Calculated properties

threefold-coordinated oxygen vacancy adjacent to Sn in HfO$_{2}$ at Δμ(O) = −3 eV by our DFT code (r²SCAN, Freysoldt) -> thermodynamic trap depth for the first electron 2.06 eV, E$_{opt}$ of the first trapped electron 3.59 eV, correlation energy U of the defect center -0.531 eV, E$_{b}$ 0.379 eV
four-coordinate F adjacent to Ti in ZrO$_{2}$ (Δμ(O) = −2 eV) by VASP (PBEsol, Makov-Payne) -> thermodynamic trap depth for the first electron 0.557 eV, relaxation energy E$_{rel}$ of the first electron 0.663 eV